## diamond cubic Si [Fd-3m], Zn on Si's site next to interstitial Cr, charge +1, spin 3/2, about C3v symmetry, nucleus: Cr with 1 Zn at 2.45 Å and 9 Si at 2.57 to 2.87 Å, part of the defect and with the most spin
HSE06 results
remark: not checked against measurements; may be spin-contaminated
nuclear quadrupole coupling e²qQ/h of ⁵³Cr: -0.12 MHz

## anatase titania [I41/amd, #141], Cr_Ti center, charge +2, spin 1, about Cs symmetry, nucleus: Cr with 6 O at 1.62 to 2.06 Å, part of the defect and with the most spin
PBEsol on HSE06 geometries results
remark: not checked against measurements; a lower, rearranged state exists; the ground state is unsure; not a gapped ground state in this method
nuclear quadrupole coupling e²qQ/h of ⁵³Cr: -10.3 MHz

## hexagonal lanthanum(III) oxide, Cr_La center, charge -1, spin 2, about C1 symmetry, nucleus: Cr with 4 O at 2.00 to 2.11 Å, part of the defect and with the most spin
DD-PBE0 on HSE06 geometries results
remark: not checked against measurements
nuclear quadrupole coupling e²qQ/h of ⁵³Cr: -19.1 MHz

## GaAs (gallium(III) arsenide), Cr_Ga center, charge 0, spin 3/2, about C3v symmetry, nucleus: Cr with 4 As at 2.46 to 2.47 Å, part of the defect and with the most spin
r2SCAN on HSE06 geometries results
remark: not checked against measurements
nuclear quadrupole coupling e²qQ/h of ⁵³Cr: 25.9 MHz